DFT results

Calculations on an atomically thin sheet of CuAlTe2 (+6% in-plane uniaxial strain perpendicular to the shortest lattice vector) with PW91 (remark: doubtful) yield an in-plane uniaxial stress (+ tensile, − compressive) of 2.691 N/m.
As measured, Fe0.625Ni0.375 (alloy) at ambient pressure has a saturation moment per atom of 1.914 μB (2 K, mean moment, mainly fcc). With DFT (r2SCAN), we obtain for Ni3Fe5 [Cmm2] (at 12 GPa) a net magnetization of 1.9 μB/atom.